Calculations on ZrRuNiZn (space group F-43m) with PBEsol (remark: without LO-TO splitting) yield a top zone-centre optical mode of 212 cm^-1. With r2SCAN, we obtain for Ga4P2AsSb (space group P-42m) (remark: without LO-TO splitting) a top zone-centre optical mode of 337 cm^-1. Calculations on CsHS (space group P21/m) with AM05 (remark: without LO-TO splitting) yield a top zone-centre optical mode of 2595 cm^-1. With PET-OMat-S (machine-learned potential), we obtain for MgZn3Zr4Rh4 (space group I4mm) (under uniaxial strain of -0.8% in the [001] direction) (remark: without LO-TO splitting) a top zone-centre optical mode of 294 cm^-1. With PBEsol, we obtain for FeCo4 (space group R-3m) (remark: without LO-TO splitting) a top zone-centre optical mode of 301 cm^-1. With r2SCAN, we obtain for Pt5Au (space group P4/mmm) (remark: without LO-TO splitting) a top zone-centre optical mode of 182 cm^-1. Calculations on Rh2CuAl3 (space group P4/mmm) with PET-OMAD-S (machine-learned potential) (remark: without LO-TO splitting) yield a top zone-centre optical mode of 358 cm^-1. With PET-MAD-S 1.6 (machine-learned potential), we obtain for Hg4SSeTe2 (space group R-3m) (under 1.5 GPa) (remark: without LO-TO splitting) a top zone-centre optical mode of 174 cm^-1. With PET-OMAD-S (machine-learned potential), we obtain for Pd2Cu2InSn (space group I4mm) ((110) plane strained biaxially by +0.8%) (remark: without LO-TO splitting) a top zone-centre optical mode of 209 cm^-1. Calculations on Sr2CdO3 (space group Immm) with PBEsol (remark: without LO-TO splitting) yield a top zone-centre optical mode of 397 cm^-1. Calculations on BaCu2SiS4 (space group I-42m) with PET-MAD-S 1.6 (machine-learned potential) (remark: without LO-TO splitting) yield a top zone-centre optical mode of 502 cm^-1. With PBEsol, we obtain for ThSi2-type yttrium disilicide (biaxially strained by +3% in the (110) plane, cell otherwise fixed) (remark: without LO-TO splitting) a top zone-centre optical mode of 397 cm^-1. With PET-OMat-S (machine-learned potential), we obtain for NaMoTl2F6 (space group Fm-3m) ((111) plane strained biaxially by -1%) (remark: without LO-TO splitting) a top zone-centre optical mode of 496 cm^-1. With PBEsol, we obtain for TaNb2Sb3 (space group Imm2) (under 6 GPa) (remark: without LO-TO splitting) a top zone-centre optical mode of 264 cm^-1. Calculations on W4SeTe7 (space group Cm) (under uniaxial strain of +0.8% in the [001] direction) with rVV10 (remark: without LO-TO splitting) yield a top zone-centre optical mode of 245 cm^-1. Calculations on NbMoSe3Te (space group P3m1) (biaxially strained by -3% in the (0001) plane, cell otherwise fixed) with rVV10 (remark: without LO-TO splitting) yield a top zone-centre optical mode of 300 cm^-1.